Computed values

hydroxyl-covered monoclinic HfO2(-111) with OH densities of 2.3 nm⁻² (terminal) and 2.3 nm⁻² (bridging), F atom (in F5W; bonded to W; F-W 1.84 Å) of the adsorbed product of the step O-H* + WF6 → O-WF5* + HF, surface coverage 0.76 nm⁻² | r2SCAN ΔSCF on r2SCAN+rVV10 geometries (remark: not checked against measurements; the product may have lower forms) | F 1s BE shift (reference: F attached to W in WF6 vapor): -3.16 eV | F 1s XPS shift due to initial-state effects, relative to W-bound F in WF6 vapor: -1.92 eV | final-state term of ΔBE(F 1s) vs. gas-phase WF6 (reference F bonded to W): -1.24 eV